First-principles data

Task: estimate the HSE result for monoclinic (P21/c) ZrO2 with Ga on 6.25% of the cation sites and F on 3.12% of the anion sites (stress-free, one quasi-random Zr30Ga2O62F2 cell) (remark: not checked against measurements).
Answer: short lattice constant of the pseudocubic cell 5.145 angstrom, pseudocubic lattice parameter b_pc, with a_pc ≤ b_pc ≤ c_pc 5.165 angstrom and pseudocubic long-axis length 5.341 angstrom

Q: What does r²SCAN give for a pair made of substitutional silicon on the aluminum site and a vacancy on the oxygen sublattice in alpha-aluminum oxide (charge -1) (remark: such values missed their lab check)?
A: The initial-state O 1s core-level binding energy shift relative to the pristine crystal for an atom 3.0 Å from the defect center (2nd highest value among 3 inequivalent site types at that distance) is -0.30 eV, the initial-state ΔE_B(O 1s), defective minus perfect crystal, for a single atom 3.0 Å from the defect centre (highest signed value of 3 site types there) is -0.13 eV, the defect-induced change in the 1s binding energy of one oxygen atom 3.3 Å from the center of the defect (initial-state model, relative to the perfect crystal) is -0.17 eV and the defect-induced change in the 1s binding energy of one oxygen atom 3.4 Å from the center of the defect (initial-state model, relative to the perfect crystal) is -0.26 eV.

Q: What does r2SCAN+rVV10//rev-vdW-DF2 give for c-[C(CCHO)CCHCHCH]* + O* → c-[C(CCO)CCHCHCH]* + OH* on Rh(211) (remark: the same calculation in rev-vdW-DF2 missed its lab check; the slab's lower magnetic state isn't used)?
A: The E_act vs. separately adsorbed reactants is 1.42 eV.

Q: What does HSE06 on r2SCAN geometries give for an O atom (bonded to 2 In and 1 Zn; 3.03 Å from the defect) at an O vacancy holding one H (charge +1; as H on metal; the missing O was bonded to 1 In, 1 Ga and 1 Zn; nearest metals In at 1.8 Å, Zn at 2.5 Å, Ga at 2.6 Å, In at 3.2 Å and Zn at 3.4 Å) in a-In–Ga–Zn–O with cation ratio In:Ga:Zn = 1:1:4 (remark: such values missed their lab check; a learned potential made the glass)?
A: The ¹⁷O quadrupolar coupling constant C_Q is 4.34 MHz.

Task: estimate the HSE06 (partly with r2SCAN force constants) + T-matrix and Boltzmann transport result for Mg on Ge's site in diamond-cubic Ge (space group Fd-3m) (charge -2, no free-carrier scattering, 1e20 defects/cm³, 300 K, relaxation-time approximation) (remark: the same calculation in r2SCAN missed its lab check on dopants that give free carriers).
Answer: frequency below which phonons carry 50% of the heat 1.1 THz and cutoff phonon mean free path for 50% accumulation of κ_lat 610 nm

Q: What does r2SCAN+rVV10 give for HCl on GaN(10-10) with full OH coverage of the top Ga atoms and full H coverage of the top N atoms (one per atom) (coverage 1.01 per nm², reacted: split into Cl (unbound) and H (on O), 1 Cl-H bond opened)?
A: The Bader net charge of the original adsorbate is -0.12 e and the ΔE_vac on adsorption is 0.62 eV.

Q: What does r²SCAN give for an O atom (bonded to 1 In and 3 Zn; 3.19 Å from the defect) at an O vacancy (charge +2; the missing O was bonded to 1 In and 3 Zn; nearest metals Zn at 2.1 Å, In at 2.2 Å, Zn at 2.3 Å, Zn at 2.4 Å and In at 3.4 Å) in amorphous In-Zn oxide (In:Zn = 1:3) (remark: such values missed their lab check; a learned potential made the glass; includes a lasting rearrangement of the glass)?
A: The ¹⁷O quadrupolar coupling constant C_Q is -1.79 MHz and the EFG asymmetry parameter η is 0.35.

Q: What does harmonic transition-state theory on rev-vdW-DF2 give for the loss of one H atom from adsorbed H2O to the Ru(0001) surface, leaving OH* and H*, at an oxygen precoverage of 7.9 atoms per nm² (1.02 nm² cell) (remark: this method missed its lab check on clean surfaces' barriers)?
A: The 200 °C forward rate constant, log10(k/s⁻¹) is 3.1, the 300 °C forward rate constant, log10(k/s⁻¹) is 4.8, the 400 °C forward rate constant, log10(k/s⁻¹) is 6.0, the log10 of the reverse rate constant in s⁻¹ at 300 °C, per site at unit coverages is 8.5 and the log10 of the reactive uptake coefficient at 300 °C, excluding site blocking by the layer is -5.0.

Task: estimate the r2SCAN+rVV10//rev-vdW-DF2 result for the reaction Ni(tmeda)Cl* → NiCl* + tmeda* on Al/Ni-terminated NiAl(110) (tmeda: tetramethylethylenediamine) (remark: the same calculation in rev-vdW-DF2 missed its lab check).
Answer: transition-state energy relative to the adsorbed reactant 0.79 eV

Q: What does RPBE + harmonic transition-state theory on rescaled r2SCAN geometries and vibrations give for N_i migration in titanium monosilicide (space group Pnma) (in the fastest direction, along [010], under 1 bar each of NH3 and H2, as if the solution stayed dilute and no compound formed) (remark: not checked against measurements)?
A: The base-10 logarithm of the permeability in atoms per meter per second at 100 °C is -8.2, the base-10 logarithm of the permeability in atoms per meter per second at 400 °C is 6.0 and the base-10 logarithm of the permeability in atoms per meter per second at 800 °C is 12.8.

Task: estimate the r²SCAN result for F on O's site next to a vacancy of Mg in MgO (space group Fm-3m) (charge -1) (remark: such values missed their lab check).
Answer: initial-state O 1s core-level binding-energy shift relative to the perfect crystal, averaged over 4 atoms 2.5 Å from the defect center -1.12 eV, defect-induced change in the 1s binding energy of one oxygen atom 3.3 Å from the center of the defect (initial-state model, relative to the perfect crystal) -1.24 eV and initial-state O 1s core-level binding-energy shift relative to the perfect crystal, averaged over 4 atoms 3.7 Å from the defect center -0.18 eV

Task: estimate the ωB97M-V/SMD//B3LYP-D4 result for aqueous Ge–H oxidation of GeF3-H with H2O2 as the oxidant (3 further explicit waters, etchant at 1 mol/L, multistep oxidation) (remark: this method missed its lab check; probably too high, as this functional overestimates saddles with a long O-O bond).
Answer: electronic energy of the third transition state relative to the separated reactants (H-O forms, Ge-H breaks and O-O breaks) 49.2 kJ/mol